Simulation summary

- Cs6AuCuO2 (P-6m2), neutral O vacancy, 30-atom cell: WC total magnetic moment per cell 0.020 μB, highest spin moment of any atom 0.001 μB
- Na6S2O8FCl (Fm-3m), Pb substituting for Na, 1 in 12: GGA-PBE (remark: doubtful) total magnetic moment per cell 1 μB, highest spin moment of any atom 0.907 μB
- B20 cobalt monosilicide, Ga(Si), 1-in-16 replacement: GGA-PBEsol (remark: doubtful) total magnetic moment per cell 0.288 μB, highest spin moment of any atom 0.022 μB
- P2-sodium cobalt oxide (P6_3/mmc, hexagonal), neutral V(Na), supercell size: 32 atoms: GGA-PBEsol total magnetic moment per cell 1 μB, highest spin moment of any atom 0.110 μB